According to r2SCAN, IrNb2Zr [F-43m, no. 216] has a colour CIELAB (L*) of 84, a colour CIELAB (a*) of 0.00, a colour CIELAB (b*) of 0.00 and a colour CIELAB (C*) of 0.00.
According to r2SCAN, La2TiIr4Ge3 [P-4m2] has a colour CIELAB (L*) of 74, a colour CIELAB (a*) of -1, a colour CIELAB (b*) of -2 and a colour CIELAB (C*) of 2.
At the r2SCAN level, Sn2InSr [P4/mmm, no. 123] shows a colour CIELAB (L*) of 88, a colour CIELAB (a*) of -3, a colour CIELAB (b*) of 3 and a colour CIELAB (C*) of 4.
At the r2SCAN level, Zn2ScY [P4/mmm, no. 123] shows a colour CIELAB (L*) of 75, a colour CIELAB (a*) of 1, a colour CIELAB (b*) of 2 and a colour CIELAB (C*) of 2.
At the r2SCAN level, Sc2Ir3Si4 [Cmce] shows a colour CIELAB (L*) of 74, a colour CIELAB (a*) of -1, a colour CIELAB (b*) of 7 and a colour CIELAB (C*) of 7.
At the r2SCAN level, In2PdSr [Cmcm, no. 63] shows a colour CIELAB (L*) of 77, a colour CIELAB (a*) of -2, a colour CIELAB (b*) of -1 and a colour CIELAB (C*) of 2.
At the r2SCAN level, NiGeSe [Pca2_1, no. 29] shows a colour CIELAB (L*) of 81, a colour CIELAB (a*) of -1, a colour CIELAB (b*) of 3 and a colour CIELAB (C*) of 3.
According to r2SCAN, In3Ho5 [P6_3/mcm, no. 193] has a colour CIELAB (L*) of 79, a colour CIELAB (a*) of -1, a colour CIELAB (b*) of 11 and a colour CIELAB (C*) of 11.
According to r2SCAN, Sn3AuNi4La2 [P-4m2, no. 115] has a colour CIELAB (L*) of 75, a colour CIELAB (a*) of 5, a colour CIELAB (b*) of 8 and a colour CIELAB (C*) of 9.
According to r2SCAN+U, RuCuO3 [Im-3, no. 204] has a colour CIELAB (L*) of 60, a colour CIELAB (a*) of 0.00, a colour CIELAB (b*) of -4 and a colour CIELAB (C*) of 4.
At the r2SCAN level, NbZr3N4 [R-3m, no. 166] shows a colour CIELAB (L*) of 94, a colour CIELAB (a*) of 1, a colour CIELAB (b*) of 7 and a colour CIELAB (C*) of 7.
At the r2SCAN level, Al5Mg7Sr [Imm2, no. 44] shows a colour CIELAB (L*) of 91, a colour CIELAB (a*) of 0.00, a colour CIELAB (b*) of 0.00 and a colour CIELAB (C*) of 0.00.
According to r2SCAN+rVV10, Ac2GeTe [R-3m, no. 166] has a colour CIELAB (L*) of 60, a colour CIELAB (a*) of 4, a colour CIELAB (b*) of -7 and a colour CIELAB (C*) of 8.
According to r2SCAN, Mg6Pd5Zn [Immm] has a colour CIELAB (L*) of 85, a colour CIELAB (a*) of 5, a colour CIELAB (b*) of 8 and a colour CIELAB (C*) of 10.
At the r2SCAN level, Mg5CaSr2 [I4/mmm, no. 139] shows a colour CIELAB (L*) of 85, a colour CIELAB (a*) of -1, a colour CIELAB (b*) of 1 and a colour CIELAB (C*) of 1.
According to r2SCAN, NiFeCr [I4mm, no. 107] has a colour CIELAB (L*) of 81, a colour CIELAB (a*) of 1, a colour CIELAB (b*) of 3 and a colour CIELAB (C*) of 3.
According to r2SCAN, Zn3Rh4Mn [Pmmm, no. 47] has a colour CIELAB (L*) of 77, a colour CIELAB (a*) of 1, a colour CIELAB (b*) of -1 and a colour CIELAB (C*) of 2.
At the r2SCAN level, In2TlZr3 [P4/mmm, no. 123] shows a colour CIELAB (L*) of 74, a colour CIELAB (a*) of 3, a colour CIELAB (b*) of -1 and a colour CIELAB (C*) of 3.
At the r2SCAN level, ScY2LaSe4 [P2/m, no. 10] shows a colour CIELAB (L*) of 70, a colour CIELAB (a*) of 3, a colour CIELAB (b*) of 40 and a colour CIELAB (C*) of 40.
At the r2SCAN level, Al3In8Ba3 [C2/m, no. 12] shows a colour CIELAB (L*) of 84, a colour CIELAB (a*) of 1, a colour CIELAB (b*) of -2 and a colour CIELAB (C*) of 2.
At the r2SCAN level, RhMgBa [P4/nmm, no. 129] shows a colour CIELAB (L*) of 78, a colour CIELAB (a*) of 3, a colour CIELAB (b*) of 1 and a colour CIELAB (C*) of 3.
According to r2SCAN, Sn2Au2CaBa [P-3m1, no. 164] has a colour CIELAB (L*) of 77, a colour CIELAB (a*) of -6, a colour CIELAB (b*) of 3 and a colour CIELAB (C*) of 6.
At the r2SCAN level, Nb5B2S2 [Cmce, no. 64] shows a colour CIELAB (L*) of 76, a colour CIELAB (a*) of 2, a colour CIELAB (b*) of -1 and a colour CIELAB (C*) of 2.
According to r2SCAN+U, VTa3Sr4O12 [Im-3m, no. 229] has a colour CIELAB (L*) of 40, a colour CIELAB (a*) of 22, a colour CIELAB (b*) of 27 and a colour CIELAB (C*) of 35.
According to r2SCAN, Sn2AuMgBa [I-4m2, no. 119] has a colour CIELAB (L*) of 75, a colour CIELAB (a*) of -3, a colour CIELAB (b*) of -1 and a colour CIELAB (C*) of 3.
At the r2SCAN level, AlNi2La [P6_3/mmc, no. 194] shows a colour CIELAB (L*) of 79, a colour CIELAB (a*) of 1, a colour CIELAB (b*) of 4 and a colour CIELAB (C*) of 4.
At the r2SCAN level, TiRh6In5 [Cmmm] shows a colour CIELAB (L*) of 79, a colour CIELAB (a*) of -2, a colour CIELAB (b*) of 0.00 and a colour CIELAB (C*) of 2.
At the r2SCAN level, ZnRh9V2 [P4/mmm, no. 123] shows a colour CIELAB (L*) of 90, a colour CIELAB (a*) of -1, a colour CIELAB (b*) of 2 and a colour CIELAB (C*) of 2.
At the r2SCAN level, Ga2In4Sr [Cmmm, no. 65] shows a colour CIELAB (L*) of 89, a colour CIELAB (a*) of 0.00, a colour CIELAB (b*) of 1 and a colour CIELAB (C*) of 1.
At the r2SCAN level, ZnZr4Sc5 [P4/mmm, no. 123] shows a colour CIELAB (L*) of 77, a colour CIELAB (a*) of 1, a colour CIELAB (b*) of 1 and a colour CIELAB (C*) of 1.
According to r2SCAN, La2Ni2Ge [Immm] has a colour CIELAB (L*) of 78, a colour CIELAB (a*) of -1, a colour CIELAB (b*) of -1 and a colour CIELAB (C*) of 1.
At the r2SCAN+rVV10 level, Ru2I5Cl [Amm2, no. 38] shows a colour CIELAB (L*) of 64, a colour CIELAB (a*) of -5, a colour CIELAB (b*) of 5 and a colour CIELAB (C*) of 7.